Calculated properties

At the PBE0-D3(BJ)//ωB97X-D3(BJ) level, the gas-phase dissociative electron attachment e⁻ + ZnCl(hfac) → ZnCl + hfac⁻ (hfac: hexafluoroacetylacetonato) (remark: not checked against measurements) shows a thermochemical threshold energy at 0 K of 0.18 eV.